PBEsol run on Sr3SeTe2 [P-3m1], same cell size and shape as Ba3SeTe2 finished: computed lowest direct band-gap energy E_dir = 1.982 eV
GFN1-xTB (tight binding) run on B4N2PAs [R3m] finished: computed lowest direct band-gap energy E_dir = 0.396 eV
r2SCANh run on ScAuS2 (scandium gold sulfide) [R3m] finished: computed lowest direct band-gap energy E_dir = 2.342 eV
r2SCAN run on FrTl2NbS4 (francium thallium niobium sulfide) [I-42m], uniaxial [110] strain of +1.6%, laterally clamped finished: computed lowest direct band-gap energy E_dir = 2.876 eV
HSE12 run on Mg2SeTe [R3m] finished: computed lowest direct band-gap energy E_dir = 2.884 eV
HSE06 run on Pb3CdS4 [R-3m] finished: computed lowest direct band-gap energy E_dir = 1.158 eV
HISS run on CSe [P2_13] finished: computed lowest direct band-gap energy E_dir = 2.869 eV
HISS run on Sr3SSe2 [P-3m1], +1% uniaxial strain along [1-100] finished: computed lowest direct band-gap energy E_dir = 4.100 eV, ΔE vs. the undeformed cell = 0.650 meV per atom, σ (uniaxial, tension positive) = 0.707 GPa